{"formula": "Bi₂Sb₄Te₉", "sg": "P1̄, #2", "case": "Se dopant on a Te site (SeTe) (site 3 of 5), on 1 of 18 sublattice sites", "xc": "PBE+D3(BJ)", "lattice constant a [Å]": 4.294, "lattice constant b [Å]": 10.34, "lattice constant c [Å]": 11.37, "mean distance from the doped site to its 3 nearest neighbours [Å]": 2.867, "change in volume per atom [%]": -0.883}
{"formula": "beta-MoNi₄", "case": "(110) surface, film thickness 8.1 Å", "xc": "PET-OMat-S (machine-learned potential)", "surface energy [J/m²]": 2.56}
{"formula": "Ta2AsP", "sg": "Imm2", "xc": "DFT-PBE", "remark": "doubtful: the average over energy may be far from the value at the Fermi level itself, and can even change the other way", "density of states within about 0.4 eV of the Fermi level [states/eV per atom]": 0.205}
{"formula": "ordered Hf₀.₅Zr₀.₅", "sg": "R3̄m, #166", "xc": "DFT-PBE", "elastic Debye temperature [K]": 233.0}